Simulation summary

Q: What does DFT-r2SCAN give for Ag at the fcc Rh Σ9 (221)[11̄0] symmetric tilt GB (one solute atom per 0.87 nm²) (remark: not checked against measurements; the host has moments that may be an artifact)?
A: The solute segregation energy at the as-cleaved fracture surface, no redistribution to more stable sites, relative to a substitutional site in bulk Rh (negative means attraction to the surface) is -1.04 eV.